Q: What does DFT-PBEsol give for the Σ39 (752)[-111] symmetric tilt grain boundary in fcc Rh (remark: not checked against measurements)?
A: The work of separation is 4.11 J/m².

Task: estimate the DFT-PBEsol result for the Σ33 (225)[1-10] symmetric tilt grain boundary in fcc Cu (remark: not checked against measurements; the work of separation may be too high; may not be converged; may depend on the cell's size).
Answer: work of separation 3.28 J/m²

Task: estimate the RPBE result for the Σ11 (113)[1-10] symmetric tilt grain boundary in CsCl-type IrAl (remark: not checked against measurements).
Answer: work of separation 3.10 J/m²

Q: What does DFT (r2SCAN) give for the Σ3 [1-10] (22-1)/(001) asymmetrical tilt grain boundary in diamond-structure germanium (remark: not checked against measurements; may not be converged)?
A: The work of separation is 1.80 J/m².